Simulation summary

trigonal ordered In₀.₅Al₀.₅As₀.₅Sb₀.₅ [P3m1] by PBE+D3 → enthalpy of formation -0.17 eV per atom
trigonal InAl₅Sb₆ [P3m1] by RPBE → enthalpy of formation -0.18 eV per atom
Sr2ZrSnO6 [P4/mmm] by DFT-PBEsol → enthalpy of formation -2.83 eV per atom
monoclinic TaWS₄ [P2/m] by PET-OMat-S (machine-learned potential) (remark: doubtful: it includes the strain energy of another functional's geometry) → enthalpy of formation -0.76 eV per atom